Computed values

Formula	Case	Method	Lowest Wiberg bond order from W to Cl	Highest Wiberg bond order from W to Cl	Wiberg bond order from W to oxo	Lowest Wiberg bond order from W to water	Highest Wiberg bond order from W to water
aqueous [WO2Cl2(H2O)2]	distorted octahedral, singlet	ωB97M-V/SMD//B3LYP-D4 with no outer waters	0.67	0.68	1.78	0.22	0.24